Formula, Space group, System, lab value, Method, Remark, Result
V2AgNaO4F4, P2/c, "neutral silver-site vacancy (v_Ag), 48-atom supercell", -, r²SCAN, -, theoretical widest gap near the Fermi level 1.909 eV; theoretical gap between filled and empty levels 0.088 eV
PtSe2, -, "chlorine substituting for selenium (Cl_Se) in a sheet, Cl doping level: 12.5%", -, optPBE-vdW, -, theoretical widest gap near the Fermi level 0.891 eV; theoretical gap between filled and empty levels 0.000 eV
chalcopyrite CuGaTe2, I-42d, "neutral Ga interstitial, 32-atom cell", "CuGaTe2 (I-42d): band gap 1.24 eV (300 K, p-type)", PBEsol+D3(BJ), -, theoretical widest gap near the Fermi level 0.344 eV; theoretical gap between filled and empty levels 0.000 eV
SnCdAg2S2Se2, Fmm2, "arsenic substituting for sulfur (As_S), 1 out of 8", -, HSE, -, theoretical widest gap near the Fermi level 0.492 eV; theoretical gap between filled and empty levels 0.000 eV
CaSr4S5, I4/mmm, "neutral hydrogen interstitial (H_i), 30-atom supercell", -, HSE, doubtful, theoretical widest gap near the Fermi level 1.450 eV
2H-AlCuO2, -, "platinum substituting for copper (Pt_Cu), 1 out of 8", -, HSE, -, theoretical widest gap near the Fermi level 1.178 eV; theoretical gap between filled and empty levels 0.311 eV; net spin moment of the cell 1 μB; largest spin moment on one atom 0.286 μB
W2ZrO8, -, "nitrogen substituting for oxygen (N_O) (1-fold site) in a sheet, 1 out of 24", -, r²SCAN, doubtful, theoretical widest gap near the Fermi level 1.792 eV
Mg2ZnBN3, P63/mmc, "As substituting for N (5-fold site), 4.17% As", -, HSE, -, theoretical widest gap near the Fermi level 1.178 eV; theoretical gap between filled and empty levels 1.178 eV
α-As2Te3, C2/m, -, band gap 1.0 eV (298 K), r2SCAN+rVV10, -, theoretical widest gap near the Fermi level 0.583 eV; theoretical gap between filled and empty levels 0.583 eV
SnCdCu2Te4, I-42m, -, -, HSE, doubtful, theoretical widest gap near the Fermi level 0.691 eV
Ge2Sb4S3Te5, Cm, -, -, CAM-B3LYP, -, theoretical widest gap near the Fermi level 1.573 eV; theoretical gap between filled and empty levels 1.573 eV
AuAg3S2, C2/c, "neutral gold-on-silver antisite defect (Au_Ag) (6-fold site), 24-atom supercell", -, HSE, -, theoretical widest gap near the Fermi level 1.533 eV; theoretical gap between filled and empty levels 1.533 eV
Sc4C3, I-43d, -, -, HSE, -, theoretical widest gap near the Fermi level 1.032 eV; theoretical gap between filled and empty levels 1.032 eV
ZnHgSTe, P-4m2, "aluminum substituting for mercury (Al_Hg), Al doping level: 25%", -, r²SCAN, -, theoretical widest gap near the Fermi level 0.407 eV; theoretical gap between filled and empty levels 0.000 eV
CaSb2S4, P1, -, -, rev-vdW-DF2, -, theoretical widest gap near the Fermi level 1.226 eV; theoretical gap between filled and empty levels 1.226 eV
CsTe4, P21/c, "antimony substituting for tellurium (Sb_Te) (site 3 of 4), 1 out of 32", -, HSE, -, theoretical widest gap near the Fermi level 0.790 eV; theoretical gap between filled and empty levels 0.000 eV
ZnCd4S4Te, R3m, -, -, HSE, -, theoretical widest gap near the Fermi level 0.566 eV; theoretical gap between filled and empty levels 0.566 eV
Hg3CdSe4, I-42m, -, -, HISS, -, theoretical widest gap near the Fermi level 0.430 eV; theoretical gap between filled and empty levels 0.430 eV
HgZnC4N4Se4, I-4, "B substituting for C, 1 in 8", -, HSE, doubtful: it relaxed to a cell whose proportions differ from the given one's by over 8%, theoretical widest gap near the Fermi level 2.285 eV; theoretical gap between filled and empty levels 1.226 eV; net spin moment of the cell 1 μB; largest spin moment on one atom 0.294 μB
LaBa2SbO6, C2/m, "nitrogen substituting for oxygen (N_O) (4-fold site), 1 out of 24", -, DD-RSH-CAM, doubtful, theoretical widest gap near the Fermi level 3.993 eV
In7Te10, R32, "lead substituting for indium (Pb_In) (site 1 of 3), 1 out of 14", -, r²SCAN, -, theoretical widest gap near the Fermi level 0.394 eV; theoretical gap between filled and empty levels 0.190 eV
ZnCrSF5, P1, "mercury substituting for zinc (Hg_Zn) (4-fold site), 1 out of 4", -, r²SCAN, -, theoretical widest gap near the Fermi level 1.191 eV; theoretical gap between filled and empty levels 1.191 eV
Ag3RbBr6, P1, "neutral bromine-site vacancy (V_Br) (site 1 of 6), 30-atom supercell", -, GGA-PBEsol, "doubtful: the moment doesn't fit the electron count, so bands are partly filled on this k-mesh", theoretical widest gap near the Fermi level 1.560 eV; theoretical gap between filled and empty levels 0.000 eV
Sn3In4O12, P1, "gallium substituting for indium (Ga_In) (site 3 of 4), 1 out of 8", "Sn3In4O12 (phase not stated): optical gap 3.5 eV (film, 1e+21 carriers per cm³, 298 K, rough value, sputtered at room temperature, degenerate n-type, optical transmission)", r²SCAN, doubtful: the cell isn't fully relaxed, theoretical widest gap near the Fermi level 1.861 eV; theoretical gap between filled and empty levels 1.861 eV